DFT results

crystal; space group; system; method; remark; result
(100)-oriented Sn2La2Sr surface; P4/mbm; 9.0 Å film; SG4; -; DOS near EF (about ±0.2 eV) 1.056 states/eV per atom
Zn3Hg2Se2Te3; Cm; neutral O at an interstitial site (O_i), 30-atom cell; HISS+SOC; -; "computed max. energy gap near EF 0.915 eV; computed E_LUMO − E_HOMO 0.915 eV"
(10-10)-oriented In3FeSc3Ge2 surface; P-62m; 6.1 Å film; PBEsol; -; net magnetization 0.22 Bohr magnetons per atom
AlAg7; Pmmm; Au atom occupying an Ag lattice site (AuAg) (site 3 of 4), 1 in 28; PET-OMAD-S (machine-learned potential); -; substitution energy E_sub -0.10 eV
ZnRh9Nb2; P4/mmm; neutral Zn-on-Nb antisite defect (ZnNb), 48-atom cell; r2SCAN; -; DOS near EF (about ±0.4 eV) 0.829 states/eV per atom
Bi2ScSbSe6; -; nanosheet; HSE06; doubtful; VBM depth below vacuum 6.09 eV
VMo2Se5Te; Cm; nanosheet, 1 layer; r2SCAN; doubtful; VBM depth below vacuum 5.63 eV
SnGeSi2O8; P-4; neutral vacant Si site (VSi), 48-atom cell; r²SCAN+D3(BJ)-ATM; -; "net μ_spin per cell 4 Bohr magnetons; largest local magnetic moment (spin contribution) 0.912 Bohr magnetons"
Al5Ir; I4/mcm; -; r2SCAN; -; DOS near EF (about ±0.4 eV) 0.270 states/eV per atom
(110)-oriented ZnMg5O6 surface; P-4m2; 4.0 Å film; HSEsol; -; VBM depth below vacuum 5.52 eV
(110)-oriented Al2SbBi surface; I-42d; 17.7 Å film; sX-LDA; -; CBM depth below vacuum 4.10 eV
Zr3Hf4C2N5; I4mm; O atom occupying a C lattice site (OC) (next to 6 Hf), 25% O; WC; -; DOS near EF (about ±0.4 eV) 0.295 states/eV per atom
In3PdTi2Zr10; P4mm; middle pair; r2SCAN; -; "DOS near EF (about ±0.4 eV) 1.062 states/eV per atom; pair binding energy (negative = bound) -0.253 eV"
Pt9Sc2Y; P4/mmm; W atom occupying a Sc lattice site (WSc), 1 in 4; HSE06; -; DOS near EF (about ±0.4 eV) 0.387 states/eV per atom
Pb6Se5Te; C2/m; neutral Se-on-Pb antisite defect (SePb) (site 1 of 2), 36-atom cell; LAK; -; "computed max. energy gap near EF 0.610 eV; computed E_LUMO − E_HOMO 0.000 eV"
ordered SrMg0.5Zn0.5; R3m; -; rev-vdW-DF2; -; DOS near EF (about ±0.4 eV) 0.906 states/eV per atom
(11-20)-oriented NbScC2 surface; P63/mmc; 4.8 Å film; PBEsol; -; γ_surf 2.99 J/m2
Cr3Si-type RhNb3; -; Sb atom occupying a Rh lattice site (SbRh), 1 in 8; TM; -; DOS near EF (about ±0.4 eV) 0.905 states/eV per atom
InZn2Y2; P4/mbm; Sc atom occupying an Y lattice site (ScY), 1 in 12; r2SCAN; -; DOS near EF (about ±0.4 eV) 0.659 states/eV per atom
Sr4Ni8GaSiGe2; Pm; -; PET-OMat-S (machine-learned potential); -; "shear sound speed (polycrystalline) 2.110 km/s; elastic-constant Debye temperature TD 262.4 K"
Ni2Pd3Fe3Mn2; P4mm; -; PBEsol; not the ground state; mean atomic volume 12.7 Å³/atom
NiCoFe3Mn; P4mm; -; PBEsol+DMFT; -; "long-time d-shell moment in the paramagnet (maximum over sites) 1.713 Bohr magnetons; instantaneous d-shell moment (maximum over sites) 2.346 Bohr magnetons; quasiparticle mass renormalization 2.531"
Mo2Cu3O9; P-1; -; vdW-DF-cx; doubtful: it includes the strain energy of another functional's geometry; formation energy per atom -1.47 eV/atom
Mg2Zn3SSe4; Imm2; (100) surface, 8.0 Å film; r²SCAN+D3(BJ); doubtful: it includes the strain energy of another functional's geometry; γ_surf 0.59 J/m2